Q: What does HSE give for Hg2Cd2ZnTe5 (I-4m2)?
A: The calculated minimum direct band gap is 0.81 eV.

Task: estimate the HSE result for Sr2BeO3 (Cmce).
Answer: calculated minimum direct band gap 5.63 eV

Q: What does HSE give for ZnZrN2 (I41/amd)?
A: The calculated minimum direct band gap is 2.54 eV and the bandgap calculated with spin–orbit coupling (SOC) is 1.78 eV.

Q: What does HSE give for tetragonal barium tungsten oxide?
A: The calculated minimum direct band gap is 6.47 eV, the mass density is 6.29 g/cm^3 and the energy relative to competing phases is -113 meV/atom.
In the lab, it shows a density of 6.4 g/cm³ (tetragonal).

Q: What does HSE give for LaOSe (Cmce)?
A: The calculated minimum direct band gap is 2.27 eV, the bandgap calculated with spin–orbit coupling (SOC) is 1.38 eV, the mass density is 6.21 g/cm^3 and the energy relative to competing phases is 26 meV/atom.

Task: estimate the HSE result for Zn2CdO3 (Cc).
Answer: calculated minimum direct band gap 1.73 eV, bandgap calculated with spin–orbit coupling (SOC) 1.72 eV, mass density 6.09 g/cm^3 and energy relative to competing phases 31 meV/atom

Task: estimate the r2SCAN+rVV10 result for Ga4Sb3As (I-42m).
Answer: calculated minimum direct band gap 0.51 eV
In the lab, GaAs0.25Sb0.75 (alloy, F-43m) shows a band gap of 0.68 eV (polycrystal, 300 K, optical).

Task: estimate the HSE result for BaCdSe2 (Pnma).
Answer: calculated minimum direct band gap 2.08 eV

Task: estimate the r2SCAN+rVV10 result for ZnBa3Ge2 (P21/c).
Answer: calculated minimum direct band gap 0.63 eV and bandgap calculated with spin–orbit coupling (SOC) 0.52 eV

Task: estimate the HSE result for SrSnTeO6 (P312).
Answer: calculated minimum direct band gap 4.72 eV and bandgap calculated with spin–orbit coupling (SOC) 4.59 eV

Task: estimate the HSE result for SnLiRbO2 (C2/m).
Answer: calculated minimum direct band gap 3.33 eV

Q: What does HSE give for GeSi2O6 (C2/c)?
A: The calculated minimum direct band gap is 6.76 eV, the mass density is 2.79 g/cm^3 and the energy relative to competing phases is 21 meV/atom.

Task: estimate the HSE result for johannsenite (MnCaSi2O6).
Answer: calculated minimum direct band gap 4.86 eV, mass density 3.52 g/cm^3 and energy relative to competing phases 10 meV/atom
In experiments on MnCaSi2O6 (C2/c), the density is 3.52 g/cm³ (johannsenite).

Task: estimate the HSE result for stannite CuZn2InS4 (I-42m).
Answer: calculated minimum direct band gap 2.05 eV

Task: estimate the HSE result for AsTeSe2 (P1).
Answer: calculated minimum direct band gap 1.02 eV and bandgap calculated with spin–orbit coupling (SOC) 0.81 eV

Q: What does HSE give for Ga4In2O9 (C2/m)?
A: The calculated minimum direct band gap is 3.62 eV.

Q: What does HSE give for CaTe3 (P-421m)?
A: The calculated minimum direct band gap is 1.31 eV and the bandgap calculated with spin–orbit coupling (SOC) is 1.06 eV.

Q: What does HSE give for RhSr4O6 (R-3c)?
A: The calculated minimum direct band gap is 1.47 eV.

Task: estimate the r2SCAN+rVV10 result for AuNa2Sb (Cmcm).
Answer: calculated minimum direct band gap 0.57 eV

Task: estimate the HSE result for strontium oxyorthosilicate (P4/ncc).
Answer: calculated minimum direct band gap 5.59 eV

Q: What does HSE give for ZnCdTe2 (I-42d)?
A: The calculated minimum direct band gap is 1.78 eV, the bandgap calculated with spin–orbit coupling (SOC) is 1.48 eV, the mass density is 5.62 g/cm^3 and the energy relative to competing phases is 5 meV/atom.

Task: estimate the HSE result for Al9Mg4KSi9O36 (P1).
Answer: calculated minimum direct band gap 5.82 eV

Task: estimate the HSE result for tribarium diarsenate (R-3m).
Answer: calculated minimum direct band gap 6.49 eV and bandgap calculated with spin–orbit coupling (SOC) 6.27 eV

Q: What does r²SCAN give for LiNbO3-type magnesium metastannate?
A: The calculated minimum direct band gap is 3.31 eV.